orthorhombic ZnInAsSe (space group Pmn2₁, #31) / the study of doping limits (r²SCAN+rVV10, against HSE06's band edges) / p-type doping limit above the valence-band top: -0.12 eV / n-type doping limit below the conduction-band bottom: -0.12 eV / lower doping limit: -0.12 eV
monoclinic NaVO₂F₂ (space group P2₁, #4) / the study of doping limits (r²SCAN, against HSE06's band edges) / p-type doping limit above the valence-band top: 2.27 eV
tetragonal AgCuZnGeTe₄ (space group I4̄, #82) / the study of doping limits (r²SCAN+rVV10, against HSE06's band edges) / p-type doping limit above the valence-band top: -0.02 eV / n-type doping limit below the conduction-band bottom: 0.61 eV
Mg5Te4S (space group I-4) / the study of doping limits (r²SCAN+rVV10, against HSE06's band edges) / p-type doping limit above the valence-band top: 0.41 eV / n-type doping limit below the conduction-band bottom: -0.18 eV
wurtzstannite copper cadmium germanium sulfide / the study of doping limits (r²SCAN, against HSE06's band edges) / p-type doping limit above the valence-band top: 0.17 eV / n-type doping limit below the conduction-band bottom: 0.61 eV
Sr2ZrO4 (space group Pbam) / the study of doping limits (r²SCAN, against HSE06's band edges) / p-type doping limit above the valence-band top: 1.05 eV / n-type doping limit below the conduction-band bottom: 0.22 eV
orthorhombic BaZn₂O₃ (space group Cmc2₁, #36) / the study of doping limits (r²SCAN, against HSE06's band edges) / p-type doping limit above the valence-band top: 0.44 eV / n-type doping limit below the conduction-band bottom: 0.26 eV / lower doping limit: 0.26 eV
monoclinic In₅P₃Te₃ (space group Pc, #7) / the study of doping limits (r²SCAN+rVV10, against HSE06's band edges) / p-type doping limit above the valence-band top: -0.08 eV / n-type doping limit below the conduction-band bottom: -0.296 eV
tetragonal Ag₂CdSiTe₄ (space group I4̄, #82) / the study of doping limits (r²SCAN, against HSE06's band edges) / p-type doping limit above the valence-band top: 0.16 eV / n-type doping limit below the conduction-band bottom: 0.728 eV
Ca2Sn3O8 (space group C2/m) / the study of doping limits (r²SCAN, against HSE06's band edges) / p-type doping limit above the valence-band top: 1.40 eV / n-type doping limit below the conduction-band bottom: -0.36 eV
As4Te3Se3 (space group Cm) / the study of doping limits (r²SCAN+rVV10, against HSE06's band edges) / p-type doping limit above the valence-band top: -0.03 eV / lower doping limit: -0.03 eV
AlSiCN (space group Pmc21) / the study of doping limits (r²SCAN+rVV10, against HSE06's band edges) / p-type doping limit above the valence-band top: 0.93 eV / n-type doping limit below the conduction-band bottom: 0.48 eV / higher doping limit: 0.93 eV
CaC2-type barium peroxide / the study of doping limits (r²SCAN, against HSE06's band edges) / p-type doping limit above the valence-band top: 0.42 eV
MgAl2GeN4 (space group Pmn21) / the study of doping limits (r²SCAN, against HSE06's band edges) / p-type doping limit above the valence-band top: 1.81 eV / n-type doping limit below the conduction-band bottom: 1.97 eV / lower doping limit: 1.81 eV
cubic ordered In₁.₅Al₀.₅O₃ (space group Ia3̄, #206) / the study of doping limits (r²SCAN, against HSE06's band edges) / p-type doping limit above the valence-band top: 0.85 eV / n-type doping limit below the conduction-band bottom: -0.94 eV
monoclinic HgZn₂Se₃ (space group Cc, #9) / the study of doping limits (r²SCAN+rVV10, against HSE06's band edges) / p-type doping limit above the valence-band top: -0.30 eV / n-type doping limit below the conduction-band bottom: -0.10 eV